1. Ag2ZnSiS4(010) (Pc)/BaSnO3(100) (Pm-3m) heterojunction: r2SCAN+rVV10 with HSE06 band edges valence offset (film less substrate) 1.41 eV, conduction offset (film less substrate) 1.81 eV